Calculated properties

crystal, space group, case, method, result
LiPd2Ag3, P4/mmm, (103) surface, r²SCAN, surface energy per unit area 1.04 J m-2
Ga14AlWO24, P1, -, r²SCAN, crystallographic density D_x 6.14 g/cm3; formation energy ΔE_cp relative to the most competing phases 59 meV per atom; atomisation energy per atom 5.08 eV per atom